Calculated properties

Crystal & System & Theory & Remark & Result \\
\hline
adsorbed SiCl2I2 on Si–Ti-terminated C54-TiSi2(131) (lattice constants ordered a < b < c) & - & optB88-vdW//rev-vdW-DF2 & the same calculation in rev-vdW-DF2 missed its lab check on binding energies; an adsorbate has partly split; some starts fell apart, so it may be short-lived & free energy of adsorption with harmonic vibrational contributions at 200 °C and 10 Pa -1.34 eV; free energy of adsorption with harmonic vibrational contributions at 300 °C and 10 Pa -1.08 eV; free energy of adsorption with harmonic vibrational contributions at 400 °C and 10 Pa -0.82 eV \\
interstitial Ru in a-SiCN:H with 39 at.% H & charge state +1, averaged over the lowest-energy site in each cell & r²SCAN & the glass is a bond-switching model & net atomic charge of Ru from Bader analysis 0.07 e; total magnetisation 1 Bohr magnetons \\